DFT results

1. InGaZnO4 quenched into the amorphous state at 270 K ps⁻¹, O atom (bonded to 1 In and 3 Zn at 1.89 to 2.14 Å), sample 4, generated by quenching, no defect introduced: DFT (r2SCAN) (remark: such values missed their lab check; a learned potential made the glass; the sign means little, as η is near 1) quadrupole coupling C_Q of ¹⁷O -1.37 MHz, field-gradient asymmetry η 0.94
2. the gas-phase reaction HCl + cyclo[OSiH2OSiH2OSiH2OSiH2] → HOSiH2OSiH2OSiH2OSiH2Cl, second reactant: a molecular model of a siloxane ring of four Si; surface modeled: silica: PBE0-D3(BJ)//ωB97X-D3(BJ) (remark: not checked against measurements; part of the path wasn't followed, so the barrier may be higher) activation enthalpy at 298 K (from separated reactants, singlet path) 68.4 kJ/mol
3. monoclinic hafnia, Cu substitutional on Hf, charge -1, spin 1, about C1 symmetry, nucleus: O with 3 Hf at 2.11 to 2.21 Å and 1 Cu at 2.31 Å, 2.31 Å from the atom with the most spin: PBEsol on HSE06 geometries (remark: the ground state is unsure) isotropic ¹⁷O hyperfine coupling a -11.5 MHz, axial ¹⁷O hyperfine coupling b (A∥ = a + 2b) -6.57 MHz, quadrupole coupling eQVzz/h of ¹⁷O -1.57 MHz, net spin on the atom (in its Voronoi cell) 0.080 electrons
4. 4H-silicon carbide, Ag substitutional on Si, at a hexagonal (h) Si lattice site, total spin moment 2 μB in the -1 charge state and 1 μB in the -2 charge state: HISS + one-dimensional multiphonon theory with HSE06 coupling (remark: the spin is unsure; from an extrapolated curve; other routes probably dominate; such values missed their lab check badly, and real capture can be far faster) direct multiphonon capture cross-section at 300 K (electron capture at charge -1) 1.1e-22 cm²